First-principles data

Formula  Space group  System  experiment  Method  Remark  Result
Ta12SnSe3  P4mm  -  -  r2SCAN+rVV10  -  incompressibility 105 GPa
Cd3Ga2Te2O12  I41/acd  -  -  DFT (r2SCAN)  -  magnetization M 0.00 Bohr magnetons per atom
TcFe2Pd5  I4/mmm  -  -  DFT (r2SCAN)  -  shear modulus G 76 GPa; Young's modulus 199 GPa
Ni6IrZn3Ga2(0 0 1) surface  P1  -  -  DFT (r2SCAN)  on the NiIrZn2 side of (001), C next to Ir, H to Ir and Ni  final-state energy for CH4 dissociation onto adjacent sites (r2SCAN) -0.16 eV
ordered Hf11Ta0.5Nb0.5O12N8  Pm  -  -  r2SCANh  -  magnetization M 0.00 Bohr magnetons per atom
TiNi2Si2(1 0 3) surface  I4/mmm  -  -  DFT (r2SCAN)  -  work function 4.54 eV
NaSrPaZrO6  R3  -  -  DFT (r2SCAN)  -  shear modulus G 40 GPa; Young's modulus 103 GPa
MgCdAuI5  C2/m  ion: Mn2+  -  r2SCAN+U, scaled to measurement  -  r2SCAN+U-derived photon energy of Mn(II) emission 1.75 eV
AgAuAl2O4(1 1 -1) surface  P2/m  -  -  DFT (r2SCAN)  -  surface energy γ 0.99 J/m²
NaPrO2  I41/amd  -  -  r2SCAN+rVV10  -  formation energy per atom -2.88 eV atom⁻¹
CuGeAsS  Pca21  -  -  DFT (r2SCAN)  -  shear modulus G 39 GPa; Young's modulus 101 GPa
MgAl4ON4  R3m  -  -  HSE06+D3  -  calculated min. direct gap 5.91 eV; calculated density 3.38 g cm⁻³; E_hull (compound itself excluded from the hull) 39 meV/atom
InSnI4  Pm  -  -  DFT (r2SCAN)  -  calculated density 4.24 g cm⁻³; atomization energy per atom 2.32 eV atom⁻¹
Ti4Re3Pd(1 0 1) surface  P4/mmm  -  -  DFT (r2SCAN)  -  work function 4.00 eV
NaTi5O4  P63/mmc  -  -  r2SCAN+rVV10  -  atomic volume 11.3 Å^3/atom
ordered Hf0.75Zr0.25O2  I-42m  -  -  hybrid DFT (HSE06)  -  calculated bandgap energy 6.15 eV
KSr2Si3ON5  P21/c  -  -  DFT (r2SCAN)  -  calculated density 3.77 g cm⁻³; E_hull (compound itself excluded from the hull) 66 meV/atom; atomization energy per atom 5.26 eV atom⁻¹
Cu3Al2  I4/mmm  -  Cu3Al2 (δ): density 6.25 g/cm³  DFT (r2SCAN)  -  calculated density 6.49 g cm⁻³; E_hull (compound itself excluded from the hull) 17 meV/atom; atomization energy per atom 3.99 eV atom⁻¹; DOS at the Fermi level 0.22 per eV per atom
ScZr4ZnSb2  I4/mcm  -  -  r2SCAN+rVV10  -  shear modulus G 58 GPa; Young's modulus 149 GPa
InGaTiO5  Pnma  -  -  r2SCAN+rVV10  no self-trapped carrier was found  EST (electron) 0.00 eV
cubic perovskite potassium tantalum oxide  -  -  -  the study of doping limits (r2SCAN, against HSE06's band edges)  -  p-type Fermi-level pinning energy above the valence-band maximum 0.91 eV; n-type pinning energy below the CBM -1.27 eV
CaCdHf2O6(0001) surface  R-3  -  -  DFT (r2SCAN)  -  ionization potential (IP) 6.08 eV
Rh3GaTe  P4/nmm  -  -  DFT (r2SCAN)  -  formation energy per atom -0.39 eV atom⁻¹
InAlAs2  Pna21  -  -  r2SCAN+rVV10  -  calculated density 4.81 g cm⁻³; E_hull (compound itself excluded from the hull) 5 meV/atom; atomization energy per atom 3.61 eV atom⁻¹
TaSbO5  P21/c  -  -  hybrid DFT (HSE06)  -  calculated min. direct gap 4.55 eV; calculated band gap in the presence of spin-orbit coupling 4.54 eV
anti-CdI2-type disilver fluoride  -  -  formation enthalpy -212 kJ/mol  DFT (r2SCAN)  -  formation energy per atom -0.85 eV atom⁻¹
K8Zn4Ge4O15(O2)  P21  -  -  DFT (r2SCAN)  -  calculated density 3.80 g cm⁻³; E_hull (compound itself excluded from the hull) 24 meV/atom; atomization energy per atom 4.12 eV atom⁻¹
Hf2Ta4Rh5Ir2Sb7  C2  -  -  MS2  -  magnetization M 0.00 Bohr magnetons per atom
Li7Ti4O12  P2/m  -  -  r2SCAN+U  -  calculated density 3.36 g cm⁻³; E_hull (compound itself excluded from the hull) 74 meV/atom; DOS at the Fermi level 0.37 per eV per atom
D022 TaPt3  I4/mmm  (116) surface  -  DFT (r2SCAN)  -  surface energy γ 2.35 J/m²
Rh3GaAs2  Pnma  (031) surface  -  DFT (r2SCAN)  -  r2SCAN-calculated energy of nondissociative adsorption of CH4 -0.08 eV
HoPt  Cmcm  (101) surface  -  DFT (r2SCAN)  -  work function 3.45 eV